Calculated properties

* ordered Ba₀.₂₅Sr₀.₂₅Ca₀.₅O (Cmmm): TPSS formation energy -2.74 eV/atom